Calculated properties

PaHICl (space group R3m) | r2SCAN+rVV10 | exfoliation energy 15.2 meV/Å² | exfoliation energy 50 meV/atom | layer step in vacuum level 0.24 eV | layer net moment 2 μB per formula unit
InCl (space group Cmcm) | r2SCAN+rVV10 | exfoliation energy 20.6 meV/Å² | exfoliation energy 95 meV/atom | layer ionisation energy 5.63 eV | layer electron affinity 2.40 eV | layer thickness between outermost nuclei 3.57 Å
AuPS$_{2}$ (space group Cm) | r2SCAN+rVV10 | exfoliation energy 24.2 meV/Å² | exfoliation energy 93 meV/atom | layer step in vacuum level 1.07 eV | layer thickness between outermost nuclei 3.36 Å
C$_{4}$H$_{2}$N$_{5}$NaO (space group P2$_{1}$/c) | r2SCAN+rVV10 | exfoliation energy 25.6 meV/Å² | exfoliation energy 33 meV/atom | layer ionisation energy 7.03 eV | layer electron affinity 2.85 eV
FeVSe$_{2}$ (space group P$\bar{4}$m2) | r2SCAN+rVV10 | exfoliation energy 20.6 meV/Å² | exfoliation energy 72 meV/atom | layer states at Fermi level 0.40 per eV per atom | layer work function 4.98 eV
YInSeS (space group R3m) | r2SCAN+rVV10 | exfoliation energy 30.6 meV/Å² | exfoliation energy 108 meV/atom | exfoliation energy without relaxing the layer 48.4 meV/Å² | exfoliation energy from a better stacking 34.1 meV/Å²
Bi$_{2}$Se$_{3}$ (space group Pnma) | r2SCAN+rVV10 | exfoliation energy 24.8 meV/Å² | exfoliation energy 118 meV/atom | exfoliation energy without relaxing the layer 37.2 meV/Å²
FrHg$_{2}$F$_{7}$ (space group Cmmm) | r2SCAN+rVV10 | exfoliation energy 40.9 meV/Å² | exfoliation energy 114 meV/atom | exfoliation energy without relaxing the layer 51.4 meV/Å² | layer states at Fermi level 0.23 per eV per atom | layer work function 7.47 eV
Sn$_{3}$Se$_{4}$ (space group R$\bar{3}$m) | r2SCAN+rVV10 | exfoliation energy 20.7 meV/Å² | exfoliation energy 42 meV/atom | exfoliation energy from a better stacking 21.2 meV/Å² | layer states at Fermi level 0.41 per eV per atom | layer work function 5.24 eV
C7H6CuN5 (space group P21) | r2SCAN+rVV10 | exfoliation energy 17.1 meV/Å² | exfoliation energy 24 meV/atom | layer ionisation energy 3.56 eV | layer electron affinity 1.75 eV
NiPSe3 (space group R-3) | r2SCAN+rVV10 | exfoliation energy 17.9 meV/Å² | exfoliation energy 59 meV/atom | layer ionisation energy 5.79 eV | layer electron affinity 4.37 eV
SiSe$_{2}$ (space group Cmc2$_{1}$) | r2SCAN+rVV10 | exfoliation energy 16.0 meV/Å² | exfoliation energy 57 meV/atom | layer ionisation energy 5.24 eV | layer electron affinity 3.70 eV
AmI5 (space group Cm) | r2SCAN+rVV10 | exfoliation energy 10.4 meV/Å² | exfoliation energy 67 meV/atom | layer step in vacuum level 0.11 eV | layer net moment 6.02 μB per formula unit | layer thickness between outermost nuclei 3.81 Å
Ta$_{7}$S$_{12}$ (space group C2/m) | r2SCAN+rVV10 | exfoliation energy 25.8 meV/Å² | exfoliation energy 39 meV/atom | exfoliation energy from a better stacking 27.1 meV/Å² | layer states at Fermi level 0.41 per eV per atom | layer work function 6.04 eV
NbNi$_{2}$S$_{3}$ (space group P2$_{1}$/m) | r2SCAN+rVV10 | exfoliation energy 24.1 meV/Å² | exfoliation energy 72 meV/atom | layer states at Fermi level 0.54 per eV per atom | layer work function 5.43 eV | layer thickness between outermost nuclei 3.09 Å
SnS (space group P$\bar{1}$) | r2SCAN+rVV10 | exfoliation energy 29.3 meV/Å² | exfoliation energy 126 meV/atom | layer ionisation energy 4.96 eV | layer electron affinity 3.07 eV
Cm$_{2}$SiBr$_{2}$ (space group P$\bar{3}$m1) | r2SCAN+rVV10 | exfoliation energy 13.4 meV/Å² | exfoliation energy 40 meV/atom | layer states at Fermi level 0.12 per eV per atom | layer band overlap 0.29 eV
ZrP$_{2}$S$_{6}$ (space group R3) | r2SCAN+rVV10 | exfoliation energy 14.6 meV/Å² | exfoliation energy 53 meV/atom | layer ionisation energy 6.81 eV | layer electron affinity 4.50 eV
SnO (space group Pbcm) | r2SCAN+rVV10 | exfoliation energy 24.9 meV/Å² | exfoliation energy 75 meV/atom | layer ionisation energy 5.32 eV | layer electron affinity 2.90 eV
NaH$_{2}$SI (space group Pmma) | r2SCAN+rVV10 | exfoliation energy 21.5 meV/Å² | exfoliation energy 76 meV/atom | layer ionisation energy 5.29 eV | layer electron affinity 1.35 eV
Pd$_{2}$Se$_{3}$ (space group Cmcm) | r2SCAN+rVV10 | exfoliation energy 19.5 meV/Å² | exfoliation energy 69 meV/atom | layer ionisation energy 4.90 eV | layer electron affinity 4.40 eV
Ba$_{2}$AuSi (space group R3m) | r2SCAN+rVV10 | exfoliation energy 38.5 meV/Å² | exfoliation energy 169 meV/atom | layer states at Fermi level 0.72 per eV per atom | layer work function 2.97 eV | layer net moment 1.04 μB per formula unit
CoSb$_{2}$O$_{3}$I$_{2}$ (space group P$\bar{1}$) | r2SCAN+U+rVV10 | exfoliation energy 15.3 meV/Å² | exfoliation energy 42 meV/atom | layer ionisation energy 6.32 eV
PbI$_{2}$ (space group P3m1) | r2SCAN+rVV10 | exfoliation energy 11.4 meV/Å² | exfoliation energy 68 meV/atom | layer ionisation energy 6.62 eV
C$_{4}$H$_{5}$GdN$_{2}$O$_{7}$S (space group P2$_{1}$/c) | r2SCAN+rVV10 | exfoliation energy 53.4 meV/Å² | exfoliation energy 52 meV/atom | exfoliation energy without relaxing the layer 67.2 meV/Å² | layer ionisation energy 4.61 eV
Nb$_{2}$Te (space group P4/nmm) | r2SCAN+rVV10 | exfoliation energy 31.9 meV/Å² | exfoliation energy 64 meV/atom | layer states at Fermi level 0.68 per eV per atom | layer work function 3.92 eV | layer net moment 0.19 μB per formula unit
Ca2LaRu (space group Cmcm) | r2SCAN+rVV10 | exfoliation energy 64.9 meV/Å² | exfoliation energy 313 meV/atom | layer states at Fermi level 0.76 per eV per atom | layer work function 2.97 eV | layer net moment 0.54 μB per formula unit
Ba$_{2}$Cd (space group I4/mmm) | r2SCAN+rVV10 | exfoliation energy 40.2 meV/Å² | exfoliation energy 241 meV/atom | layer states at Fermi level 0.91 per eV per atom | layer work function 2.87 eV | layer thickness between outermost nuclei 3.99 Å
Ti$_{2}$Se$_{2}$S (space group R$\bar{3}$m) | r2SCAN+rVV10 | exfoliation energy 24.4 meV/Å² | exfoliation energy 52 meV/atom | layer states at Fermi level 0.46 per eV per atom | layer work function 5.31 eV | layer thickness between outermost nuclei 5.85 Å
triclinic C6H6CoNO3P (space group P-1) | r2SCAN+rVV10 | exfoliation energy 18.2 meV/Å² | exfoliation energy 21 meV/atom | layer ionisation energy 4.19 eV | layer electron affinity 2.32 eV
AgNbO(SeO3)2 (space group Cmcm) | r2SCAN+rVV10 | exfoliation energy 37.0 meV/Å² | exfoliation energy 95 meV/atom | layer ionisation energy 5.09 eV | layer electron affinity 3.19 eV | layer thickness between outermost nuclei 4.49 Å
TlF (space group Pbcm) | r2SCAN+rVV10 | exfoliation energy 20.8 meV/Å² | exfoliation energy 70 meV/atom | layer ionisation energy 6.11 eV